Compound	Symmetry	System	Theory	Remark	Result
zinc-blende AlP	F-43m	-	r2SCAN+rVV10	-	volume per atom 20 Å3/atom
ZrLi₂O₃	C2/c	-	r2SCAN+rVV10	-	ΔE_f -3.0 eV/atom
Ti₄N(201̄) surface	C2/m	-	the study of adsorption in HSE06+D4 (starting from r2SCAN's structures)	-	energy of adsorption of hydrogen from D4-corrected HSE06 -1.525 eV
Be₉Nb₂Ta(011̄2) surface	R3̄m	-	DFT (r2SCAN)	-	vacuum work function 4.1 eV
InNb₄Ti	Cm	-	DFT (r2SCAN)	-	magnetization M 0.0 μ_B/atom
Al₈HfC₇	R3̄m	-	DFT (r2SCAN)	-	mass per unit volume 4.29 g/cc; formation energy with respect to competing phases 9 meV per atom; cohesive energy E_c 5.85 eV/atom
FeB-type TiSi	Pnma	temperature: 1600	PET-MAD, by classical dynamics	-	mean α_L (300–1600 K) from uMLIP molecular dynamics 10.7 10⁻⁶/K
scheelite-type VLuO₄(001) surface	-	-	r2SCAN+rVV10	-	EA (semi-local DFT) 4.80 eV; E_vac − E_VBM (semilocal DFT) 7.74 eV
Nd2Zn2Te	R-3m	(01-15) surface	DFT (r2SCAN)	-	r²SCAN adsorption energy E_ads of molecularly adsorbed H₂ -0.12 eV
Zr₄CaS₈(0001) surface	R3̄m	-	r2SCAN+rVV10	-	γ_surf 0.5 J m⁻²
GaCuTeS	Cc	-	hybrid DFT (HSE06)	-	calculated lowest direct bandgap 1.63 eV; calculated fundamental gap including spin–orbit effects 1.55 eV
Fe₇Si₄O₁₆	P2₁/c	-	hybrid DFT (HSE06)	-	calculated E_gap 0.8 eV
β-Nb₂N	-	-	DFT (r2SCAN)	-	area fraction of {0001} facets in the Wulff shape 5.6 %
Nb₅Sr₂O₉	P4/mmm	-	DFT (r2SCAN)	-	mass per unit volume 6.27 g/cc; formation energy with respect to competing phases 17 meV per atom; cohesive energy E_c 6.60 eV/atom; total density of states (TDOS) at E_F 0.15 per eV per atom
Bi₂AgF₁₂(001) surface	P1̄	-	r2SCAN+D4	-	γ_surf 0.1 J m⁻²
Ga₂Ag₂TeS₃	C2	-	an optimally tuned hybrid with spin-orbit coupling	-	calculated E_gap 2.3 eV
Mg4TiN4	Cmcm	-	evGW0 from r2SCAN	-	E_g^dir (evGW₀) 3.64 eV
CdI2	I-42d	(110) surface	r2SCAN+rVV10	-	γ_surf 0.3 J m⁻²
Nb₂Ti₂SiC₃	P6₃/mmc	-	DFT (r2SCAN)	-	mass per unit volume 6.02 g/cc; formation energy with respect to competing phases 36 meV per atom; cohesive energy E_c 7.03 eV/atom; total density of states (TDOS) at E_F 0.22 per eV per atom
NiMgSc	P6̄2m	-	DFT (r2SCAN)	-	shear modulus 18 GPa; Young's modulus E 52 GPa
NbMn₂S₆	C2/m	-	DFT (r2SCAN)	-	ΔE_f -0.9 eV/atom
Pd₂Ca₅Sb(001) surface	I4/mcm	-	RPBE	on the Sb side of (001), S next to Ca, H to Ca and Sb	ΔE‡(H₂S* dissociation, RPBE) 0.20 eV; RPBE transition-state energy for H₂S dissociation -0.166 eV; RPBE energy of H₂S fragments coadsorbed on neighboring sites -0.55 eV
SnAg₂Lu₂	P4/mbm	-	DFT (r2SCAN)	-	shear modulus 38 GPa; Young's modulus E 100 GPa
Zr₃P(211) surface	P4₂/n	-	DFT (r2SCAN)	-	vacuum work function 3.8 eV